First-principles data

formula; space group; method; result; measured
Lu1 O3 Ti1; R32; r2SCAN; "largest atomic moment 0.66 μB; magnetisation 0.00 T; lead of parallel spins over the best other order -5 meV per magnetic atom"; -
Fe1 Ni2 Pt1; P4/mmm; r2SCAN+rVV10; "largest atomic moment 3.32 μB; magnetisation 1.26 T; size of the spin polarisation at Fermi level 54 %; lead of parallel spins over the best other order 23 meV per magnetic atom"; -
Ba1 S4 Sn1 Sr2; P4/mmm; HSE06; theoretical band gap 1.1 eV; -
MnCl2; P-3m1; PBE; formation energy -1.1 eV/atom; MnCl2 (R-3m): formation enthalpy = -1.663 eV/atom (298 K)